compound	space group	case	theory	remark	E<sub>vac</sub> − E<sub>VBM</sub> [eV]	lab value
CsKSiH<sub>6</sub>(110)	F-43m	slab thickness = 8.6 Å	HISS+SOC	-	5.30	-
RbNaHg2Br6	R-3	(11-20) surface, 3.6 Å film	PBEsol	doubtful: the cells may differ in a second way, such as a distortion that only some of them made, so their differences needn't come from the stated change	6.46	-
CuPtBiS3	P212121	(001) surface, 18.7 Å film	vdW-DF2	-	5.26	-
La<sub>5</sub>As<sub>4</sub>Bi(11-20)	R-3m	slab thickness = 4.4 Å	r²SCAN	-	3.79	-
K<sub>2</sub>Pd<sub>3</sub>Te<sub>4</sub> (potassium palladium telluride)	Fmmm	(001) surface plane, slab thickness = 13.5 Å	PBEsol	-	3.48	-
pyrite-type platinic oxide(110)	-	slab thickness = 10.4 Å	r²SCAN	-	6.36	-
bismuth oxyselenide(001)	C2/c	slab thickness = 5.7 Å	HSE06	-	6.60	Bi2O2Se (I4/mmm): ionisation energy = 5.1 eV (n-type, valence band level)
SbSeCl	P3m1	sheet, N = 3 layers	r2SCAN+D3(BJ)	doubtful	4.40	-